Calculated properties

AlIn3N4 (space group Pm-3m), at the lattice parameters of ScIn3N4 by DFT-r2SCAN => incompressibility 156 GPa
B2 NiSi (space group Pm-3m) by DFT-PBE => mass per unit volume 6.316 g cm⁻³, average nearest-neighbor distance 2.456 Å, a 2.836 Å, shortest Ni–X distance (X any atom) 2.456 Å; vs experiment: NiSi (B31 (MnP type), Pnma): density 5.86 g/cm³